Computed values

V3B4 (space group Immm) / GGA-PBEsol (remark: not checked against measurements) / spin-summed Fermi surface area: 33.9 Å⁻² / ⟨v_F⟩: 4.60 ×10⁵ m/s / Fermi-level DOS per atom: 0.403 states/(eV atom)
Li2Pt (space group P6/mmm) / HSE (remark: not checked against measurements; the lattice has imaginary phonons at 295 K in one or more functionals) / spin-summed Fermi surface area: 23.0 Å⁻² / ⟨v_F⟩: 11.0 ×10⁵ m/s / Fermi-level DOS per atom: 0.186 states/(eV atom)
rocksalt ZrN (space group Fm-3m) / GGA-PBEsol (remark: not checked against measurements) / spin-summed Fermi surface area: 46.4 Å⁻² / ⟨v_F⟩: 10.7 ×10⁵ m/s / Fermi-level DOS per atom: 0.325 states/(eV atom)
NiAs-type SnIr (space group P6_3/mmc) / r²SCAN (remark: not checked against measurements) / spin-summed Fermi surface area: 27.4 Å⁻² / ⟨v_F⟩: 9.48 ×10⁵ m/s / Fermi-level DOS per atom: 0.366 states/(eV atom)